Computed values

[rev-vdW-DF2//r2SCAN+rVV10] amorphous SiO₂ with a surface OH density of 4.1 nm⁻², etch step (*O)3SiF + HF(g) + iPrOH(g) → (*O)2SiF2 + *OH + CH3(CH(CH3)(OH))(g) (HF breaking the Si-O back bond, with iPrOH as the proton's relay), attack on the 1.61 Å bond of the Si with pre-reaction bonds to F (1.58 Å) and O (1.60, 1.61, 1.63 Å), in a cell of 1.45 nm² (remark: not checked against measurements; one patch of a glass that a learned potential made; one site of one small amorphous model; the reference surface relaxed to a lower form; the surface is metastable, as it has a lower form): co-adsorption energy of both molecules before reaction (negative if bound) = -1.29 eV, reaction energy (from the separated reactants to the separated products) = -1.31 eV, reaction energy (from the separated reactants to the adsorbed products, before desorption) = -1.97 eV, desorption energy of the gaseous product = 0.66 eV